DFT results

| compound | system | functional | primary knock-on atom (PKA) kinetic energy E_k at a simulation time of 2.14 fs [eV] | primary knock-on atom (PKA) kinetic energy E_k at a simulation time of 3.22 fs [eV] | primary knock-on atom (PKA) kinetic energy E_k at a simulation time of 4.95 fs [eV] | primary knock-on atom (PKA) kinetic energy E_k at a simulation time of 6.88 fs [eV] | primary knock-on atom (PKA) kinetic energy E_k at a simulation time of 10.43 fs [eV] | primary knock-on atom (PKA) kinetic energy E_k at a simulation time of 15.55 fs [eV] |
|---|---|---|---|---|---|---|---|---|
| BN | recoiling B atom, hexagonal BN structure, bonded to 3 N, 192-atom cell at 0 K, at r2SCAN+rVV10's lattice, kicked along [-0.46 -0.54 1 -0.4], 46° from pointing at a bonded neighbour, on a line that passes 1.0 Å from the N atom 1.0 Å ahead, one trajectory after a recoil of 24.8 eV | r²SCAN molecular dynamics | 21.33 | 18.40 | 15.51 | 13.36 | 9.46 | 6.01 |